Simulation summary

## trigonal FeCo2 (P-3m1, no. 164), (0001)-oriented surface, d_slab = 12.3 Å
PW91 results
magnetic moment: 1.95 μB per atom

## α′-CoFe
PBEsol results
magnetic moment: 2.24 μB per atom
experimental value: saturation moment per atom 2.4 μB (nearly complete atomic order)

## cubic VNiP (F-43m, no. 216), (110)-oriented surface, d_slab = 3.8 Å
PBE results
magnetic moment: 0.67 μB per atom

## tetragonal FeTe (P4/nmm)
PBE+D2 results
magnetic moment: 1.08 μB per atom